Relaxed structures from a DFT study of these cases:
- bulk wurtzite Ga0.67Sc0.33N; ordered alloy with zigzag chains of the rarer cation, stress-free
- bulk AlB2-type ZrB2; stress-free
- a shorted capacitor of wurtzite Ga0.67Sc0.33N (0001) between Zr-ended ZrB2(0001) electrodes; 8 cation planes thick, ordered alloy with zigzag chains of the rarer cation, AlB2-type ZrB2 strained to fit the film, single domain

They can include metastable forms, forms that only their symmetry keeps from distorting, and reference structures, such as a clean host or a free molecule. Many lattices were held, and may come from another functional. Learned potentials proposed many of the starting structures, and made any amorphous part.

A periodic stack of film and electrode (18 B, 16 Ga, 24 N, 8 Sc and 12 Zr atoms), relaxed in r2SCAN+rVV10 with its third lattice vector free:
78
Lattice="5.7246 0 0 -2.8623 4.9581 0 -1.8056 -2.0211 33.6652" pbc="T T T"
N 2.942 1.747 1.84
N 0.079 3.209 1.839
N -0.046 -0.001 2.099
Sc 1.993 -0.001 2.563
Ga -0.948 1.695 2.552
Ga 1.913 3.261 2.55
N -1.038 1.769 4.476
N 1.823 3.183 4.475
N 2.005 -0.004 4.633
Sc -0.063 -0.004 5.081
Ga 2.864 1.69 5.177
Ga 0.003 3.263 5.178
N 2.931 1.755 7.097
N 0.071 3.193 7.098
N -0.1 -0.007 7.167
Sc 1.946 -0.005 7.698
Ga -0.957 1.67 7.762
Ga 1.906 3.277 7.768
N -1.021 1.738 9.687
N 1.842 3.206 9.699
N 1.988 -0.007 9.777
Sc -0.042 0 10.343
Ga 2.865 1.667 10.352
Ga -0.006 3.271 10.353
N 2.932 1.736 12.282
N 0.051 3.21 12.285
N -0.071 0.015 12.427
Ga 1.901 3.269 12.921
Sc 1.967 -0.002 12.977
Ga -0.968 1.694 12.987
N 1.829 3.208 14.82
N -1.048 1.745 14.943
N 1.966 -0.014 15.073
Sc -0.092 -0.02 15.547
Ga 2.821 1.706 15.629
Ga 0.024 3.263 15.677
Ga 1.539 2.55 17.697
Ga -0.177 0.554 18.266
Sc 2.84 -0.228 18.407
N -1.736 1.162 19.54
N 0.994 3.067 19.524
N 1.088 -0.306 19.577
Zr -0.879 2.9 20.804
Zr -0.834 -0.386 20.897
Zr 2.009 1.33 20.879
B 2.951 -0.368 22.55
B 1.071 -0.367 22.626
B -1.807 1.286 22.618
B 0.102 1.293 22.553
B -2.748 2.937 22.563
B 1.046 2.94 22.616
Zr -0.852 -0.364 24.328
Zr 2.007 1.289 24.327
Zr -0.853 2.94 24.331
B 1.054 -0.364 26.065
B 2.96 -0.364 26.058
B -1.809 1.289 26.063
B 0.097 1.29 26.06
B -2.765 2.942 26.061
B 1.054 2.942 26.062
Zr -0.858 -0.366 27.803
Zr 2.004 1.29 27.803
Zr -0.858 2.941 27.806
B 1.054 -0.362 29.524
B 2.955 -0.361 29.521
B -1.809 1.286 29.523
B 0.093 1.286 29.523
B -2.772 2.941 29.533
B 1.054 2.941 29.513
Zr -0.867 -0.366 31.188
Zr 1.998 1.289 31.188
Zr -0.849 2.941 31.189
N 2.922 -0.304 32.823
N 0.06 1.226 32.825
N -2.678 2.94 32.908
Ga 1.066 -0.338 33.578
Ga -1.797 1.26 33.577
Sc 3.892 -2.018 33.651
